compound, case, functional, remark, "impurity segregation energy from substitutional solution in bulk molybdenum, energetically most favourable site (negative if bound) [eV]"
sigma-9 (114)[1-10] symmetric tilt grain boundary in bcc Mo containing Pt, 0.84 nm² per solute atom, RPBE, the same calculation in r2SCAN missed its lab check, -1.25